Calculated properties

Within LDA, LaB4C4 (P-6m2, No. 187) ((0001) plane strained biaxially by +1.2%) is found to have a density of states within about 0.2 eV of the Fermi level of 0.424 states/eV per atom, an energy relative to the unstrained cell of 6.055 meV/atom and a mean in-plane stress, positive in tension of 6.486 GPa.
Within rMS-RPBEl, the indium bismuth telluride In2BiTe (R-3m, No. 166) is found to have a volume of 30 Å³/atom.
Li10SiP2Se12 (P4_2mc, No. 105) (-0.5% uniaxial deformation along [100]) was studied in HSE06, where its calculated band gap equals 2.4 eV.
the gold cadmium indium sulfide AuCd2InS4 (I-42m, No. 121) was studied in revM06, where its calculated band gap equals 2.5 eV.
A nanosheet of Sb4S3Se3 (under an in-plane biaxial strain of +4%) was studied in PET-MAD-S 1.6+D3(BJ) (machine-learned potential), where its energy relative to the unstrained cell equals 13.18 meV/atom and its mean in-plane stress, positive in tension equals 1.317 N/m.
Within r²SCAN, GaYH4F2 (I4/mmm, No. 139) is found to have a calculated band gap of 2.4 eV.
the iridium lithium zinc germanide Ir8Li3ZnGe4 (I4/mmm, No. 139) (cell parameters taken from Co8Li3ZnGe4) was studied in MACE-MPA-0 (machine-learned potential), where its shear modulus (Hill average) equals 159.0 GPa, its Young's modulus (Hill average) equals 421.5 GPa, its elastic constant C11 equals 580.5 GPa, its elastic constant C12 equals 313.0 GPa, its elastic constant C13 equals 292.5 GPa and its elastic constant C33 equals 669.9 GPa.
the Ta-W-Mo compound TaW6Mo (P4/mmm, No. 123) was studied in GGA-PBEsol, where its density of states within about 0.2 eV of the Fermi level equals 0.380 states/eV per atom, its shear modulus (Hill average) equals 145.0 GPa, its Young's modulus (Hill average) equals 375.6 GPa, its elastic constant C11 equals 488.4 GPa, its elastic constant C12 equals 236.2 GPa and its elastic constant C13 equals 194.3 GPa.
Hf3TiSe5Te3 (P3m1) was studied in r²SCAN+D3(BJ), where its formation energy equals -1.3 eV/atom.
Within vdW-DF-C09, the gallium aluminum phosphide GaAl4P5 (I-4m2, No. 119) (cell parameters taken from GaAl4As5) is found to have a hole mass (harmonic mean over directions) of 0.279 m_e.
Within MACE-MPA-0 (machine-learned potential), Ba2Ti2O5 (Pmmm) is found to have a volume of 15 Å³/atom.
the barium gallium germanide Ba3Ga2Ge2 (Immm, No. 71) ((001) plane strained biaxially by -1.2%) was studied in MACE-MPA-0 (machine-learned potential), where its energy relative to the unstrained cell equals 1.906 meV/atom and its mean in-plane stress, positive in tension equals -0.823 GPa.
Within r²SCAN, the Ag-Al-Cd compound Ag10AlCd (C2/m, No. 12) ((010) plane strained biaxially by -0.75%) is found to have a longest distance from Cd to its first shell of neighbours of 2.978 Å and a strain normal to the (010) plane of 0.814 %.
Within r²SCAN+SOC, AlMnSbS (R3m, No. 160) (remark: not the ground state) is found to have a calculated band gap of 0.4 eV.
the europium iodide EuI3 (P6_3/m, No. 176) was studied in r²SCAN, where its net magnetic moment equals 1.5 μB/atom.
Within rev-vdW-DF2, the tin titanium platinum selenide SnTiPtSe6 (P-31c, No. 163) is found to have a formation energy of -0.6 eV/atom.